Simulation summary

melt-quenched amorphous aluminum lanthanum silicon titanium oxide (La/(Al+La+Si+Ti) = 0.36, Si/(Al+La+Si+Ti) = 0.165, Ti/(Al+La+Si+Ti) = 0.07) by a learned potential → density (d) 4.281 g/cm3, atomic density (N) 71.19 atoms/nm³, mean coordination number (CN) of cations 5.322
amorphous Si61Mg28Al11 oxide by r2SCAN+rVV10 (remark: a learned potential made the glass) → mass per unit volume 2.609 g/cm3, E 86.6 GPa, cation coordination number (mean) 4.25, mean nearest-neighbour bond distance 1.772 Å, formation energy per atom (E_form) -2.99 eV atom⁻¹
melt-quenched amorphous tantalum niobium bismuth oxide (Nb/(Ta+Nb+Bi) = 0.3, Bi/(Ta+Nb+Bi) = 0.14) by r2SCAN+rVV10 (remark: a learned potential made the glass) → mass per unit volume 6.693 g/cm3, E 74.4 GPa, cation coordination number (mean) 5.69, mean nearest-neighbour bond distance 2.010 Å, formation energy per atom (E_form) -2.80 eV atom⁻¹
melt-quenched amorphous HfLuON (26.1 at.% Hf, 14.7 at.% Lu, 29.6 at.% O and 29.6 at.% N) by r²SCAN (remark: a learned potential made the glass) → zero-frequency dielectric constant 21.4
amorphous Al40.5Si37.5Ta12Y10 oxide by HSE (remark: a learned potential made the glass) → calculated E_gap (incl. tail states) 5.11 eV
melt-quenched amorphous ZrLaON (30.9 at.% Zr, 5.5 at.% La, 50.9 at.% O and 12.7 at.% N) by r2SCAN+rVV10 (remark: a learned potential made the glass) → mass per unit volume 5.607 g/cm3, E 130 GPa, cation coordination number (mean) 6.26, mean nearest-neighbour bond distance 2.203 Å, formation energy per atom (E_form) -3.24 eV atom⁻¹
melt-quenched amorphous ZrBaON (31.7 at.% Zr, 5.6 at.% Ba, 50.2 at.% O and 12.5 at.% N) by r2SCAN with HSE06's shift (remark: a learned potential made the glass) → calculated Tauc bandgap Eg 3.67 eV, refractive index at 633 nm 2.288
amorphous La59Hf31Pb5Te5 oxide by r2SCAN+rVV10 (remark: a learned potential made the glass) → mass per unit volume 7.153 g/cm3, E 89.7 GPa, cation coordination number (mean) 6.24, mean nearest-neighbour bond distance 2.340 Å, formation energy per atom (E_form) -3.50 eV atom⁻¹
a-Fe-Co-B (35 at.% Co and 20 at.% B, balance Fe) by r²SCAN (remark: a learned potential made the glass) → mass per unit volume 7.757 g/cm3, mean coordination number (MCN) 12.2, mean nearest-neighbour bond distance 2.445 Å, formation energy per atom (E_form) 0.00969 eV atom⁻¹
amorphous Si84P16 oxide by r²SCAN (remark: a learned potential made the glass) → zero-frequency dielectric constant 3.94
melt-quenched amorphous tantalum hafnium lanthanum germanium oxide (Hf/(Ta+Hf+La+Ge) = 0.27, La/(Ta+Hf+La+Ge) = 0.12, Ge/(Ta+Hf+La+Ge) = 0.05) by r2SCAN+rVV10 (remark: a learned potential made the glass) → mass per unit volume 7.801 g/cm3, E 99.0 GPa, cation coordination number (mean) 6.03, mean nearest-neighbour bond distance 2.078 Å, formation energy per atom (E_form) -3.24 eV atom⁻¹
amorphous Ta58Ti42 oxide by r2SCAN+rVV10 (remark: a learned potential made the glass) → mass per unit volume 6.353 g/cm3, E 96.7 GPa, cation coordination number (mean) 5.62, mean nearest-neighbour bond distance 1.942 Å, formation energy per atom (E_form) -3.12 eV atom⁻¹
a-Ni-Mo (24 at.% Mo, balance Ni) by r²SCAN (remark: a learned potential made the glass) → mass per unit volume 9.537 g/cm3, mean coordination number (MCN) 12.3, mean nearest-neighbour bond distance 2.545 Å, formation energy per atom (E_form) 0.114 eV atom⁻¹
a-Fe-B-Co (24 at.% B and 10 at.% Co, balance Fe) by r²SCAN (remark: a learned potential made the glass) → mass per unit volume 7.401 g/cm3, mean coordination number (MCN) 12.2, mean nearest-neighbour bond distance 2.446 Å, formation energy per atom (E_form) -0.00637 eV atom⁻¹
melt-quenched amorphous Sb-Te-Si-Se (26 at.% Te, 24 at.% Si and 5 at.% Se, balance Sb) by r2SCAN+rVV10 (remark: a learned potential made the glass) → mass per unit volume 5.183 g/cm3, E 28.8 GPa, mean coordination number (MCN) 3.02, mean nearest-neighbour bond distance 2.695 Å, formation energy per atom (E_form) 0.0661 eV atom⁻¹
amorphous Ge28S50Te22 by r2SCAN+rVV10 (remark: a learned potential made the glass) → mass per unit volume 3.556 g/cm3, E 16.7 GPa, mean coordination number (MCN) 2.56, mean nearest-neighbour bond distance 2.340 Å, formation energy per atom (E_form) -0.197 eV atom⁻¹